Calculated properties

Within r²SCAN, a nitrogen interstitial defect (N_i) in zinc-blende boron phosphide (F-43m) (charge state -1) (remark: rough, as an atom is too loosely held to be harmonic) is found to have a bond-stretching force constant k between N and its nearest B neighbor of 32.7 eV/Å², a bond-stretching force constant k between N and its nearest P neighbor of 40.7 eV/Å², a radial N–P force constant k_r (2nd closest neighbouring P atom) of 1.2 eV/Å² and a radial N–B force constant k_r (2nd closest neighbouring B atom) of 2.8 eV/Å².